Computed values

PET-MAD-S 1.6+D3(BJ) (machine-learned potential) gives HgCd3S3Te (P3m1) a bulk modulus B0 of 54 GPa.
SevenNet-0 (machine-learned potential) predicts that CuCdF5 (C2/m) has a bulk modulus B0 of 35 GPa.